{"compound": "ordered In0.2Al0.8P", "space_group": "R3m, No. 160", "method": "DFT-PBEsol", "formation energy [eV/atom]": -0.48}
{"compound": "CsBrF2", "space_group": "Pnnm, No. 58", "method": "PET-MAD-S 1.6 (machine-learned potential)", "formation energy [eV/atom]": -1.98}
{"compound": "ordered Mg0.75Zn0.25S", "space_group": "R-3m, No. 166", "method": "r2SCAN+D3(BJ)", "formation energy [eV/atom]": -1.51}
{"compound": "Ba2Ir2Zn", "space_group": "R-3m, No. 166", "method": "DFT-r2SCAN", "formation energy [eV/atom]": -0.29}
{"compound": "Cu2MnSiSe4", "space_group": "I-42m, No. 121", "method": "DFT-HSE06", "formation energy [eV/atom]": -0.60}
{"compound": "MgCu2SiTe3Se", "space_group": "Cm, No. 8", "method": "DFT-PBEsol", "formation energy [eV/atom]": -0.29}
{"compound": "Sr3CaBr8", "space_group": "I4/mmm", "method": "SevenNet-0 (machine-learned potential)", "formation energy [eV/atom]": -2.22}
{"compound": "Ga3InP3Sb", "space_group": "Amm2, No. 38", "method": "MACE-MPA-0 (machine-learned potential)", "formation energy [eV/atom]": -0.30}
{"compound": "WSn3S5Se3", "space_group": "Pm", "method": "rVV10", "formation energy [eV/atom]": -0.41}
{"compound": "BaLa2Fe", "space_group": "R3m, No. 160", "method": "LAK", "remark": "doubtful: it includes the strain energy of another functional's geometry", "formation energy [eV/atom]": 0.56}
{"compound": "PbFe2I6", "space_group": "C2/m, No. 12", "method": "optB88-vdW", "formation energy [eV/atom]": -0.69, "lab value": "PbFe2I6 (phase not stated): formation enthalpy = -425.1 kJ/mol"}
{"compound": "CsHg2InSe4", "space_group": "I222, No. 23", "method": "AM05", "formation energy [eV/atom]": -0.57}
{"compound": "ReMo2S4SeTe", "space_group": "Cm, No. 8", "method": "rVV10", "formation energy [eV/atom]": -0.58}
{"compound": "Mg3Pb4S7", "space_group": "R-3m, No. 166", "method": "PET-MAD-S 1.6 (machine-learned potential)", "formation energy [eV/atom]": -1.07}
{"compound": "Co3CuAl4", "space_group": "P4/mmm, No. 123", "method": "DFT-r2SCAN", "formation energy [eV/atom]": -0.47}
{"compound": "L11 PdPt", "method": "DFT-PBEsol", "formation energy [eV/atom]": -0.04}